vdW-DF3-opt2 run on Cu8Al3 (space group C2/m), (100) surface, 4.0 Å film (remark: doubtful: it includes the strain energy of another functional's geometry) finished: surface energy per unit area = 1.89 J/m²
r2SCAN run on hexagonal perovskite VCsCl3(11-20), 14.4 Å film (remark: not the ground state) finished: surface energy per unit area = 0.20 J/m²
PBEsol run on TiCo2Al2 (space group R3m), (11-20) surface, 5.5 Å film (remark: doubtful: the cells may differ in a second way, such as a distortion that only some of them made, so their differences needn't come from the stated change) finished: surface energy per unit area = 1.74 J/m²
HSE06 run on NiRhMo2(110) (space group Pmmm), 6.6 Å film (remark: doubtful: it includes the strain energy of another functional's geometry) finished: surface energy per unit area = 2.70 J/m²
LDA run on In2Se(0001) (space group P-3m1), 11.1 Å film (remark: doubtful: it includes the strain energy of another functional's geometry) finished: surface energy per unit area = 0.46 J/m²
r²SCAN+SOC run on GaPd2Ba(10-10) (space group P6_3/mmc), 7.6 Å film finished: surface energy per unit area = 1.09 J/m²
r2SCAN run on Sc4Zn3Al (space group R-3m), (11-20) surface, 11.7 Å film finished: surface energy per unit area = 1.46 J/m²
r2SCAN run on Mg3Pd3Ga2 (space group Cmcm), (001) surface, 13.1 Å film finished: surface energy per unit area = 1.07 J/m²
MS-B86bl run on MoNi2Al (space group P4/mmm), (110) surface, 3.8 Å film (remark: doubtful: it includes the strain energy of another functional's geometry) finished: surface energy per unit area = 2.12 J/m²
r2SCAN run on SrAsH (space group P21/m), (110) surface, 9.5 Å film finished: surface energy per unit area = 0.37 J/m²
r²SCAN+D3(BJ) run on AlZn2CaSi(010) (space group Imm2), 12.3 Å film (remark: doubtful: it includes the strain energy of another functional's geometry) finished: surface energy per unit area = 1.26 J/m²
WC run on Ag2Nb3(110) (space group I4/mmm), 9.5 Å film (remark: doubtful: it includes the strain energy of another functional's geometry) finished: surface energy per unit area = 1.97 J/m²
r²SCAN+rVV10 run on InCa3N3(001) (space group Cmcm), 7.5 Å film (remark: doubtful: it includes the strain energy of another functional's geometry) finished: surface energy per unit area = 0.83 J/m²
r2SCAN run on AuAgCs2Cl2Br4(100) (space group I4/mmm), 15.1 Å film finished: surface energy per unit area = 0.16 J/m²
LAK run on Al2Te3 (space group Cc), (010) surface, 12.7 Å film (remark: doubtful: it includes the strain energy of another functional's geometry) finished: surface energy per unit area = 0.36 J/m²
PBEsol run on Pd2RhFe3(100) (space group Cmmm), 7.5 Å film finished: surface energy per unit area = 2.28 J/m²